Task: estimate the PBEsol on r²SCAN geometries result for dissolved Ru in ZrC [Fm-3m] (rich limits set by the pure elements or spontaneous vacancies, ignoring other compounds) (remark: the same calculation in r2SCAN missed its lab check).
Answer: equilibrium activation energy for diffusion by the C vacancy mechanism, relative to its most stable site (Zr-rich limit) 3.69 eV and equilibrium activation energy Q for diffusion via C vacancies in the C-rich limit, measured from its lowest-energy site 6.59 eV

Task: estimate the PBE0-D3(BJ) result for the gas-phase reaction GeI → Ge + I (remark: spin-orbit coupling is treated only roughly).
Answer: d(Ge-I) to the leaving ligand in the reactant 2.525 Å, total Wiberg-Mayer bond order to the leaving ligand 1.34, relaxed force constant of the cleaved bond, before cleavage 161 N/m, total Bader charge of the departing ligand in the reactant complex -0.40 e and ΔE$_{elec}$ for dissociation into unrelaxed fragments 311 kJ/mol

Q: What does r²SCAN+rVV10 give for the reaction Si-O + HF → Si-F + H-O of one molecule with one Si-O bond in amorphous MgSiO3 (at one 1.61 Å bond picked as typical, with the attacked Si bonded to 4 O, and the leaving O to 2 Si and 1 Mg at angles of 126° and 130° to the bond) (remark: a learned potential made the glass; other bonds change too; the attacked bond doesn't fully break; a higher saddle may lie on the way)?
A: The ZPE correction to the barrier measured from the separated reactants (free gas and empty glass) is 0.09 eV.

Task: estimate the PBEsol on r²SCAN+rVV10 geometries result for a freestanding Hf$_{0.5}$Zr$_{0.5}$O$_{2}$ membrane with (001) faces and 6 cation layers, derived from the polar oIII polymorph (Pca2_1) (1 F⁻ added at the positive polar surface and 1 F replacing O at the negative one per 53 Å², 1×2 in-plane supercell, polar c axis, Hf planes alternating with Zr planes) (remark: not checked against measurements; includes the effect of the field from its faces' net charge).
Answer: excess energy normalised to surface area, averaged over both sides, taking the crystal and free HF and H$_{2}$O at 0 K as zero 1.394 J m⁻² and energy with respect to the bulk monoclinic (P21/c) phase and isolated HF and H$_{2}$O molecules at 0 K 439.3 meV per cation

Q: What does RPBE//r²SCAN+rVV10 give for the reaction Sc* + 3 F* + 2 SiCl4(g) → Sc vacancy + ScFCl2(g) + 2 SiFCl3(g) at a top Sc atom (originally bonded to 5 F) on ScF$_{3}$(100) at its fivefold site (cell area 1.62 nm²) (remark: r2SCAN+rVV10 missed its lab check on which materials etch; the vacancy's form may be peculiar to r2SCAN+rVV10)?
A: The overall reaction energy per removed atom is 4.02 eV.

Q: What does r²SCAN on HSE06 geometries give for P on O's site in MgO [Fm-3m] (charge 0, spin 1/2, about D3d symmetry, nucleus: O with 6 Mg at 2.09 to 2.10 Å, 5.95 Å from the atom with the most spin, mean of 6 alike) (remark: in a test radical the isotropic part was over 25% off the all-electron value)?
A: The ¹⁷O A$_{iso}$ is -0.79 MHz and the electron–nuclear dipolar coupling constant T for ¹⁷O (A∥ = A$_{iso}$ + 2T) is -0.39 MHz.

Task: estimate the ωB97M-V/SMD//B3LYP-D4 result for the first transition state in the aqueous cleavage of the Y-O bond of YCl2(H2O)-OY(OH)2(H2O) (a cluster model of Y2O3) by H3PO4 (3 further explicit waters, etchant at 1 mol/L, a path on which the metal first binds the new group; at this point: Y-O forms).
Answer: Y-O WBO (bond to leaving group) 0.54, IAO-derived charge of the yttrium center 1.31 e, IAO atomic charge on the departing O atom -0.82 e and Wiberg bond index of the forming Y–O bond 0.08

Q: What does LAK on r²SCAN geometries give for an In atom (neighbours O at 2.09, 2.18, 2.22, 2.27 and 2.43 Å; H at 1.80 Å; nearest metal In at 3.08 Å; 1.8 Å from the defect) at an O vacancy holding two H (charge +2; as one H on metal and a hydroxyl; the missing O was bonded to 3 In; nearest metals In at 2.1 Å, In at 2.5 Å, Zn at 2.8 Å, In at 2.9 Å and Zn at 3.4 Å) in amorphous In-Ga-Zn oxide (In:Ga:Zn = 4:2:3) (remark: such values missed their lab check, which had only other elements; a learned potential made the glass)?
A: The indium-115 quadrupolar coupling C_Q is 343 MHz and the asymmetry parameter of the nuclear quadrupole interaction is 0.20.

Q: What does rev-vdW-DF2 give for CH$_{3}$NHCH on Si-terminated MnP-type RhSi(011), axes b < a < c?
A: The q$_{ads}$ (Bader) is -0.32 e, the Δφ on adsorption at 1.58 nm² per adsorbate is -0.62 eV and the highest-frequency harmonic mode of the adsorbate is 3203 cm-1.

Q: What does ωB97M-V//ωB97X-D3(BJ) give for the gas-phase dissociative electron attachment e⁻ + MoCl3(NMe2) → MoCl2(NMe2) + Cl⁻ (remark: not checked against measurements)?
A: The reaction threshold energy from thermochemistry at 0 K is -0.21 eV.

Q: What does HSE06 on r²SCAN geometries give for an O atom (bonded to 1 In, 1 Ga and 2 Zn; to 1 Ga and 2 Zn without the defect; 3.64 Å from the defect) at an O vacancy (charge 0; the missing O was bonded to 2 In and 2 Zn; nearest metals In at 1.6 Å, In at 1.9 Å, Zn at 2.4 Å, Zn at 3.1 Å and Ga at 3.6 Å) in amorphous InGaZnO$_{4}$ with a low mass density of 5.53 g cm⁻³ (remark: such values missed their lab check; a learned potential made the glass; the sign means little, as η is near 1)?
A: The nuclear quadrupole coupling constant C_Q of ¹⁷O is -3.58 MHz.

Q: What does HSE06 on r²SCAN+rVV10 geometries give for tetragonal (P42/nmc) HfO2 with In on 12.5% of the cation sites and Nb on 12.5% of the cation sites (stress-free, one quasi-random Hf24In4Nb4O64 cell) (remark: not checked against measurements; the tetragonal cell is distorted, and is tetragonal only on average)?
A: The computed electronic band gap (counting any defect levels) is 4.78 eV.

Task: estimate the RPBE//rev-vdW-DF2 result for CH$_{2}$OH* dissociation to HCHO* + H* on the TiN(100) surface exposing both N and Ti.
Answer: reaction barrier measured from the adsorbed reactant 0.73 eV

Task: estimate the a collision-limit estimate on r²SCAN-D4//PBE0-D3(BJ) result for the gas-phase reaction Nb(NtBu)(OEt)3 → Nb(NtBu)(OEt)2 + OEt (remark: not checked against measurements).
Answer: maximum possible log10 k∞ at 200 °C, k∞ in s⁻¹ -26.5, maximum possible log10 k∞ at 300 °C, k∞ in s⁻¹ -18.2 and maximum possible log10 k∞ at 400 °C, k∞ in s⁻¹ -12.4

Task: estimate the CCSD(T)//ωB97X-D3(BJ) result for the gas-phase dissociation Mg(NMe2) → Mg + NMe2 (remark: not checked against measurements).
Answer: ΔE$_{diss}$(0 K) 1.31 eV

Task: estimate the r²SCAN+rVV10 result for tetragonal (P42/nmc) HfO2 with In on 6.25% of the cation sites and compensating vacancies on 1.56% of the O sites (clamped to the polar phase's (111) plane at +2% biaxial strain, in its own lowest orientation, one quasi-random Hf30In2O63 cell) (remark: the tetragonal cell is distorted, and is tetragonal only on average).
Answer: average AIM (Bader) charge of In 1.99 e, average AIM (Bader) charge of Hf 2.73 e and average AIM (Bader) charge of O -1.36 e